Calculated properties

Mn₂LaPN [Cmcm, orthorhombic] by DFT-r2SCAN -> theoretical density 6.27 g cm⁻³, energy relative to the most stable decomposition products -74 meV/atom, crystal binding energy relative to isolated atoms 4.81 eV per atom, density of states at the Fermi level 0.42 per eV per atom
Ni₄Co₅MgY₂ [Cm, monoclinic] by PBEsol+DMFT at 600 K with a fixed double counting -> spectral weight on magnetic ions normalised to the total at the poorer edge of the DMFT energy gap, assigned 0 if there is no gap or a broad band sets it 0.00 %
WBe2C2 [P63/mmc] by DFT-r2SCAN -> magnetic moment per atom 0.00 μB/atom
In₂Li₃Se₄F [I4̄m2, tetragonal] by DFT-r2SCAN -> magnetic moment per atom 0.00 μB/atom
SnNi₃O₅ [Cm, monoclinic] by r2SCAN+U+rVV10 -> largest local moment 1.68 μ_B, saturation magnetization 0.00 T, energetic preference for ferromagnetism over the lowest-lying alternative ordering -44 meV per magnetic atom
AlGe₅Bi₂ [P1, triclinic] by r2SCAN+rVV10 -> theoretical density 6.78 g cm⁻³, energy relative to the most stable decomposition products 58 meV/atom, crystal binding energy relative to isolated atoms 3.58 eV per atom, density of states at the Fermi level 0.21 per eV per atom
InSe [C2/m, monoclinic] by r2SCAN+rVV10 -> volume 32.5 Å3/atom
SnZnBaSe₄ [I4̄, tetragonal] by DFT-r2SCAN -> E_form -1.12 eV per atom
Sr-åkermanite (MgSr₂Si₂O₇) [P4̄2₁m, tetragonal] by the RPA on formation and cohesion (on r2SCAN's orbitals) -> compound formation energy from RPA total energies -3.30 eV per atom, atomisation energy per atom within the random phase approximation (RPA) 5.84 eV per atom; vs lab value: formation enthalpy -921.74 kcal/mol (298 K)
Mo₃GeAs₄ [P4̄n2, tetragonal] by r2SCAN+rVV10 -> theoretical density 8.57 g cm⁻³, crystal binding energy relative to isolated atoms 4.43 eV per atom, density of states at the Fermi level 0.07 per eV per atom
CdCuO₂ [C2/c, monoclinic] by r2SCAN+U -> theoretical density 7.67 g cm⁻³, energy relative to the most stable decomposition products 120 meV/atom
Fe₃Ti₂Si [P6₃/mmc, hexagonal], double counting: fixed, bands: pbesol, kelvin: 600 by PBEsol+DMFT at 600 K with a fixed double counting -> spectral weight on magnetic ions normalised to the total at the poorer edge of the DMFT energy gap, assigned 0 if there is no gap or a broad band sets it 0.00 %
W₁₀O₃N₁₅ [Cm, monoclinic] by DFT-HSE06 -> computed bandgap energy 0.87 eV
CoLaC [P4₂/mmc, tetragonal] by PBEsol with the coupling to phonons -> electronic specific heat coefficient γ 5.93 mJ/(mol K²)
ScNbSe4 [C2/m] by r2SCAN+rVV10 -> largest local moment 0.26 μ_B, saturation magnetization 0.00 T, absolute DOS spin polarization at E_F 0.00 %, energetic preference for ferromagnetism over the lowest-lying alternative ordering -6 meV per magnetic atom
Sc2CrFeC4 [P-6m2] by DFT-r2SCAN -> theoretical density 4.89 g cm⁻³, energy relative to the most stable decomposition products 49 meV/atom, crystal binding energy relative to isolated atoms 6.16 eV per atom, density of states at the Fermi level 0.35 per eV per atom
ScAgC [Ama2] by DFT-r2SCAN -> E_form -0.37 eV per atom
CuAl2VN4 [I-42m] by DFT-r2SCAN -> volume 10.7 Å3/atom
Th₄CrO₈ [P4̄, tetragonal] by DFT-r2SCAN -> theoretical density 9.46 g cm⁻³, crystal binding energy relative to isolated atoms 7.60 eV per atom, density of states at the Fermi level 0.057 per eV per atom
CaPt3P2F2 [C2/m] by DFT-r2SCAN -> theoretical density 9.41 g cm⁻³, energy relative to the most stable decomposition products 138 meV/atom, crystal binding energy relative to isolated atoms 5.25 eV per atom, density of states at the Fermi level 0.25 per eV per atom
FeZrP [P6̄2m, hexagonal], j: 0.41, double counting: fixed, bands: pbesol, kelvin: 600 by PBEsol+DMFT at 600 K with J = 0.41 eV and a fixed double counting, paramagnetic -> DMFT-calculated electronic gap of the paramagnet 0.0 eV, DFT+DMFT mass enhancement factor 1.70, DMFT electronic specific heat coefficient per formula unit 23.2 mJ/(mol K²), largest screened local moment along one axis from paramagnetic DMFT 0.61 μ_B, largest equal-time local moment ⟨m_z²⟩^(1/2) from dynamical mean-field theory (DMFT) 1.69 μ_B
Pd6Cu2Au [P42/mnm] by DFT-r2SCAN -> E_form -0.07 eV per atom
MnN [Fm3̄m, cubic], spin polarisation off by DFT-r2SCAN -> E_form 0.16 eV per atom
(101) CoWB surface [Pnma, orthorhombic], spin polarisation off by DFT-r2SCAN -> E_vac − E_F 4.88 eV